r2SCAN meta-GGA run on tetragonal Ra₂MgF₆ [I4/mmm], neutral Ra-site vacancy (VRa), 45-atom simulation cell finished: mean outward shift of the defect site's first shell of neighbours = 0.125 Å, largest shift of a host atom = 0.250 Å
r2SCAN meta-GGA run on monoclinic RhAu₂Bi₄ [C2/m], neutral Au-site vacancy (VAu) (next to 6 Bi and 2 Rh), 28-atom simulation cell finished: mean outward shift of the defect site's first shell of neighbours = -0.196 Å, largest shift of a host atom = 0.766 Å
r2SCAN meta-GGA run on orthorhombic MgRuAs [Pnma], neutral As-site vacancy (VAs), 24-atom simulation cell finished: mean outward shift of the defect site's first shell of neighbours = -0.196 Å, largest shift of a host atom = 1.707 Å
r2SCAN meta-GGA run on tetragonal MgPdGa [I4mm], neutral Mg-site vacancy (VMg), 27-atom simulation cell finished: mean outward shift of the defect site's first shell of neighbours = -0.183 Å, largest shift of a host atom = 2.313 Å
r2SCAN meta-GGA run on orthorhombic Mg₃MnO₄ [Cmmm], neutral Mn-site vacancy (VMn), 32-atom simulation cell finished: mean outward shift of the defect site's first shell of neighbours = 0.090 Å, largest shift of a host atom = 0.221 Å
r2SCAN meta-GGA run on Chevrel-phase Mo₆SnSe₈, neutral Se-site vacancy (VSe) (3-fold site), 30-atom simulation cell finished: mean outward shift of the defect site's first shell of neighbours = 0.020 Å, largest shift of a host atom = 0.110 Å
r2SCAN meta-GGA run on ZnCr2Te4 [Fd-3m], neutral Te vacancy, 28-atom cell finished: mean outward shift of the defect site's first shell of neighbours = 0.292 Å, largest shift of a host atom = 0.716 Å
r2SCAN meta-GGA run on Pd2Ni12Ge7 [P-6], neutral Ge vacancy (site 1 of 3), 42-atom cell finished: mean outward shift of the defect site's first shell of neighbours = -0.057 Å, largest shift of a host atom = 0.254 Å
r2SCAN meta-GGA run on tetragonal ScZr₃Pd₁₂ [P4/mmm], neutral antisite Zr on the Pd sublattice (ZrPd) (site 1 of 5), 32-atom simulation cell finished: mean outward shift of the defect site's first shell of neighbours = 0.018 Å, largest shift of a host atom = 0.059 Å
r2SCAN meta-GGA run on trigonal GaAlNP [P3m1], neutral antisite P on the N sublattice (PN), 36-atom simulation cell finished: mean outward shift of the defect site's first shell of neighbours = 0.279 Å, largest shift of a host atom = 0.327 Å
r2SCAN meta-GGA run on tetragonal Sc₈Ta [I4/mmm], neutral Sc-site vacancy (VSc) (next to 11 Sc and 1 Ta), 27-atom simulation cell finished: mean outward shift of the defect site's first shell of neighbours = 0.006 Å, largest shift of a host atom = 0.276 Å
r2SCAN meta-GGA run on cubic Na₁₀SrSn₁₂ [I4̄3m], neutral Na-site vacancy (VNa) (16-fold site), 46-atom simulation cell finished: mean outward shift of the defect site's first shell of neighbours = -0.021 Å, largest shift of a host atom = 0.051 Å
r2SCAN meta-GGA run on rhombohedral Sr₄NiO₆ [R3̄c], neutral Ni-site vacancy (VNi), 44-atom simulation cell finished: mean outward shift of the defect site's first shell of neighbours = 0.316 Å, largest shift of a host atom = 0.318 Å
r2SCAN meta-GGA run on triclinic WMo₉Ge₄Si₂ [P1], neutral Mo-site vacancy (VMo) (site 5 of 8), 32-atom simulation cell finished: mean outward shift of the defect site's first shell of neighbours = -0.049 Å, largest shift of a host atom = 0.189 Å
r2SCAN meta-GGA run on rhombohedral KIrS₂ [R3̄m], neutral K-site vacancy (VK), 28-atom simulation cell finished: mean outward shift of the defect site's first shell of neighbours = -0.009 Å, largest shift of a host atom = 0.120 Å
r2SCAN meta-GGA run on monoclinic CdGa₂Se₂Te₂ [C2], neutral Cd-site vacancy (VCd), 35-atom simulation cell finished: mean outward shift of the defect site's first shell of neighbours = -0.269 Å, largest shift of a host atom = 0.499 Å
r2SCAN meta-GGA run on tetragonal Ni₆InSb [P4/mmm], neutral Ni-site vacancy (VNi) (next to 8 Ni and 4 Sb), 32-atom simulation cell finished: mean outward shift of the defect site's first shell of neighbours = -0.013 Å, largest shift of a host atom = 0.053 Å
DFT (PBEsol) run on tetragonal FeCo₂Ga [P4/mmm], neutral Fe-site vacancy (VFe), 32-atom simulation cell finished: mean outward shift of the defect site's first shell of neighbours = 0.017 Å, largest shift of a host atom = 0.049 Å
r2SCAN meta-GGA run on tetragonal Rb₅Hg₁₉ [I4/m], neutral Rb-site vacancy (VRb) (17-fold site), 24-atom simulation cell finished: mean outward shift of the defect site's first shell of neighbours = -0.139 Å, largest shift of a host atom = 1.220 Å
r2SCAN meta-GGA run on Pt8Cu [I4/mmm], neutral Cu-on-Pt antisite (next to 2 Cu and 10 Pt), 27-atom cell finished: mean outward shift of the defect site's first shell of neighbours = -0.032 Å, largest shift of a host atom = 0.054 Å
r2SCAN meta-GGA run on InMnTiS3 [Cmcm], neutral Mn-on-Ti antisite, 36-atom cell (remark: not the ground state; doubtful) finished: mean outward shift of the defect site's first shell of neighbours = 0.066 Å, largest shift of a host atom = 0.199 Å
r2SCAN meta-GGA run on trigonal Pb₃Hf₂TiO₉ [P3m1], neutral antisite Ti on the Hf sublattice (TiHf) (site 1 of 2), 30-atom simulation cell finished: mean outward shift of the defect site's first shell of neighbours = -0.066 Å, largest shift of a host atom = 0.110 Å
r2SCAN meta-GGA run on trigonal Al₂AsSb [P3m1], neutral As-site vacancy (VAs) (site 2 of 2), 32-atom simulation cell finished: mean outward shift of the defect site's first shell of neighbours = -0.119 Å, largest shift of a host atom = 0.417 Å
r2SCAN meta-GGA run on tetragonal CaRh₂Al₂ [P4/nmm], neutral Rh-site vacancy (VRh) (5-fold site), 30-atom simulation cell finished: mean outward shift of the defect site's first shell of neighbours = 0.009 Å, largest shift of a host atom = 0.086 Å